We ran r²SCAN molecular dynamics on a primary O recoil in Si2N2O (sinoite (c < b < a), bonded to 2 Si, 200-atom model, 0 K, kick ~3° from [001], 79° from aiming at a bonded neighbour, trajectory line 0.2 Å from the O atom 4.8 Å ahead) (remark: this method missed its lab check in oxides; may be off, as a trajectory didn't conserve energy well; from the kinematics of one head-on collision with a free atom) and found that its minimum xenon ion kinetic energy to reach the recoil threshold for any stable defect is 42.3 eV and its threshold electron energy for any lasting knock-on damage is 108 keV.